Simulation summary

single Ni adatom at a square-microfacet (A-type) step on the Co(0001) surface by RPBE -> nearest-neighbour distance to Co at the foot of the step 2.38 Å, adatom Bader charge at the step's foot -0.09 e, Hirshfeld spin moment, absolute value, at the step's foot 0.86 μB